DFT results

Calculations on MnAl₂(010) (Fddd) (thickness t = 7.9 Å) with HSE (remark: doubtful) yield a work function φ of 4.68 eV.
With LDA, we obtain for the (100) surface of PtAu3 (I4/mmm) (8.2 Å film) a work function φ of 5.65 eV.
Calculations on LaCuIrGe₂(100) (I4̄m2) (thickness t = 4.2 Å) with HSE yield a work function φ of 3.77 eV.
Calculations on HfVAu₄(110) (P4/mmm) (thickness t = 4.9 Å) with HSE (remark: doubtful) yield a work function φ of 4.52 eV.
With r2SCAN+rVV10, we obtain for the (10-10) surface of BaCuO2 (P3121) (16.3 Å film) a work function φ of 3.86 eV.
Calculations on the (11-20) surface of LaY4Se5 (R-3m) (4.0 Å film) with HSEsol yield a work function φ of 2.93 eV.
Calculations on CuInGa₃(100) (P2₁/m) (thickness t = 11.9 Å) with MS1 yield a work function φ of 4.22 eV.
With GGA-PBEsol, we obtain for TaNbC(112̄0) (P3m1) (thickness t = 7.8 Å) a work function φ of 3.57 eV.